formula  space group  functional  permittivity at 633 nm (ε1)  permittivity at 633 nm (ε2)
Sc3AgN  I4/mcm  r2SCAN  7.1  12